Simulation summary

Compound	Symmetry	Case	Functional	Remark	Isotropic ¹⁷⁷Hf hyperfine coupling a [MHz]	Axial ¹⁷⁷Hf hyperfine coupling b (A∥ = a + 2b) [MHz]
o-hafnia	Pca21	F–Ti defect pair (F_O–Ti_Hf), charge +2, spin 1/2, on the O site with 3 Hf at a mean 2.10 Å, about C1 symmetry, nucleus: Hf with 7 O at 2.11 to 2.22 Å, 2.16 Å from the atom with the most spin	r2SCAN on HSE06 geometries	hardly checked against measurements for such a metal; the electron may be partly the host's own; the isotropic part lacks core polarization	-15.6	-0.52